crystal  method  distance to the nearest Mo atom (at its lowest site) [Å]  height above the clean surface's outermost atom (at its lowest site) [Å]  Bader charge (at its lowest site) [e]  magnitude of its Hirshfeld spin moment (at its lowest site) [μB]
a single Ag adatom on Mo(110) under 1.5% of biaxial compression  r2SCAN+rVV10  2.74  2.21  -0.23  0.00